Simulation summary

rVV10 gives ZrSn3S8 (space group P3m1) an elastic stiffness c13 of 13.88 GPa, an elastic stiffness c33 of 35.54 GPa, an elastic stiffness c44 of 8.36 GPa and a Poisson's ratio (Hill) of 0.264.

GGA-PBEsol gives CuCo4Ru2 (space group P3m1, No. 156) an elastic stiffness c13 of 134.8 GPa, an elastic stiffness c33 of 426.6 GPa, an elastic stiffness c44 of 94.57 GPa, a largest local spin magnetic moment μ_spin of 1.681 μB and a Poisson's ratio (Hill) of 0.292.